DFT results

crystal, space group, system, method, remark, result
trimolybdenum silicide, "Pm-3n, cubic", "interstitial B atom (B_i), lowest-energy site, B referenced to B2H6 with H2 as by-product", RPBE on rescaled r2SCAN geometries, not checked against measurements, solution energy without ZPE correction 3.29 eV; solution energy including r2SCAN zero-point energy 2.98 eV
AlMo3, "Pm-3n, cubic", K substitutional on Mo (K_Mo), r2SCAN, not checked against measurements, "defect formation energy of dissolved K, chemical potentials fixed by bulk K and bulk Mo 7.21 eV"